First-principles data

* LaCrP2O8 (P-3), Sn substituting for P, 1 in 6: PBEsol+U net magnetic moment of the simulation cell (spin only) 8 Bohr magnetons, maximum site-projected spin moment 2.779 Bohr magnetons
* Cs2Mn3Te4 (Ibam), Bi substituting for Te, 1 in 16: MS-PBEl (remark: not the ground state; doubtful: it includes the strain energy of another functional's geometry) energy of substitution 1.99 eV
* intermetallic FeCo4Pd5 (Pmmm, #47): PBEsol density 10.70 g cm⁻³, average nearest-neighbor distance 2.612 Å, length of lattice vector a 2.632 Å, lattice parameter b 3.686 Å, lattice parameter c 13.17 Å, mean nearest-neighbour (NN) distance of palladium for a coordination number of 12 2.624 Å
* In5Ga3As4Sb4 (P1, #1), neutral As_Ga (site 2 of 3), supercell size: 32 atoms: B3LYP theoretical largest eigenvalue gap in the neighborhood of the Fermi level 0.209 eV, theoretical occupied-unoccupied gap 0.209 eV
* Zr3Ta3Si2Ge (P-62m): HSE06 ΔE_f -0.67 eV atom⁻¹
* silver zinc manganese sulfide (AgZn2MnS4) (I-42m, #121), Br_S, 1 out of 16: PBEsol electronic density of states near the Fermi level (within about 0.4 eV) 0.256 states/eV per atom, spin polarization around the Fermi energy 99.37 %, net magnetic moment of the simulation cell (spin only) 17 Bohr magnetons, maximum site-projected spin moment 3.861 Bohr magnetons
* intermetallic Sc6Ru5Co (Immm, #71): MACE-MPA-0 (machine-learned potential) ΔE_f -0.52 eV atom⁻¹
* intermetallic YCu3Al2 (Cmmm, #65), La_Y, 1 out of 6: r2SCAN length of lattice vector a 5.261 Å, lattice parameter b 8.798 Å, lattice parameter c 4.112 Å, ⟨d_NN⟩ (dopant site, 18-fold coordination) 3.231 Å, atomic volume change ΔΩ/Ω_0 1.276 %
* intermetallic LaAu7Zn5 (C2, #5): r2SCAN electronic density of states near the Fermi level (within about 0.4 eV) 0.334 states/eV per atom
* Hf5TaC6, (010) film, about 15 Å thick ({110} on the underlying cubic axes), with B for the outermost C: HISS electronic density of states near the Fermi level (within about 0.2 eV) 0.248 states/eV per atom
* CsSrCO3F (Amm2): DD-RSH-CAM theoretical largest eigenvalue gap in the neighborhood of the Fermi level 8.894 eV, theoretical occupied-unoccupied gap 8.894 eV
* intermetallic CoIrPt4Al8 (C2/m, #12): LDA theoretical bandgap 0.00 eV
* Si4C (I41/amd, #141), (101) facet, t_film = 10.4 Å: HSE12s electron work function 5.23 eV
* YbRu2P2 (I4/mmm), neutral Yb vacancy, 25-atom cell: PBEsol (remark: doubtful) electronic density of states near the Fermi level (within about 0.4 eV) 1.849 states/eV per atom
* sodium gold oxide (Na3AuO2) (P42/mnm, #136), Cd_Au, 1 out of 8: r2SCAN+rVV10 net magnetic moment of the simulation cell (spin only) 1 Bohr magnetons, maximum site-projected spin moment 0.140 Bohr magnetons
* Ti2CuH2 (I4/mmm), (100) surface, 9.3 Å film: r2SCAN+rVV10 surface energy σ 2.16 J m-2